HSE06 run on β-aluminum titanate, hafnium substitutional on titanium, 1 of 6 replaced finished: unit cell dimension a = 3.588 angstrom, b-axis length = 9.372 angstrom, c-axis lattice parameter = 9.765 angstrom, mean dopant–neighbour distance over the 6 closest atoms = 2.058 angstrom, ΔV/V (per-atom volumes) = 1.610 %
r2SCAN run on ordered Hf0.5Ti1.5CAs (No. 156), tungsten substitutional on titanium (site 1 of 3), 1 of 12 replaced finished: unit cell dimension a = 3.279 angstrom, c-axis lattice parameter = 11.93 angstrom, mean dopant–neighbour distance over the 3 closest atoms = 2.165 angstrom, ΔV/V (per-atom volumes) = -0.318 %
r2SCAN run on Cu2PdSc8 (No. 12), silver substitutional on copper, with 12.5% silver finished: unit cell dimension a = 16.02 angstrom, b-axis length = 4.754 angstrom, c-axis lattice parameter = 6.338 angstrom, mean dopant–neighbour distance over the 9 closest atoms = 2.924 angstrom, ΔV/V (per-atom volumes) = 0.798 %
r2SCAN run on CaAs2 (No. 11) finished: unit cell dimension a = 4.428 angstrom, b-axis length = 3.771 angstrom, c-axis lattice parameter = 8.422 angstrom, volumetric mass density = 4.537 g/cm^3, average distance from each atom to its closest neighbor = 2.692 angstrom, conventional-cell β = 98.72 degrees